Task: estimate the HSE06 result for the (010) facet of Pb$_2$Cs$_2$STe$_2$ (space group C2/m) (13.1 Å thick film).
Answer: surface energy 0.2 J/m2

Task: estimate the HSE06 result for the (100) facet of Ag$_2$GeSTe$_2$ (space group Cmc2$_1$) (6.5 Å thick film).
Answer: ionization potential 5.7 eV

Q: What does HSE06 give for ordered CuCNTe$_{0.25}$Se$_{0.25}$S$_{0.5}$ (space group Cm)?
A: The density is 3.249 g/cm³, the mean distance to the nearest neighbour is 1.511 Å, the lattice constant a is 12.09 Å, the lattice constant b is 8.154 Å, the lattice constant c is 7.322 Å and the β of the conventional cell is 117.1 °.

Task: estimate the LDA result for the (10-10) facet of InIrNb (space group P-62m) (6.7 Å thick film).
Answer: work function 4.4 eV

Q: What does PET-OMat-S (machine-learned potential) give for the neutral Ge vacancy in CuGePSe (space group R3m) (28-atom cell, chemical potentials of the pure elements)?
A: The formation energy is 1.8 eV.

Q: What does vdW-DF-C09 give for a neutral S interstitial in Ta2W2SSe7 (space group P3m1) (36-atom cell)?
A: The density of states within about 0.4 eV of the Fermi level is 0.372 states/eV per atom.

Task: estimate the r2SCAN result for the neutral Sc vacancy in Al$_4$Fe$_2$Sc (space group I4/mmm) (28-atom cell, chemical potentials of the pure elements).
Answer: formation energy 1.1 eV

Q: What does PBEsol give for Bi substituting for S (site 1 of 3) in Sn$_3$WS$_5$Se$_3$ (space group Cm) (1-in-10 replacement)?
A: The substitution energy is 0.7 eV.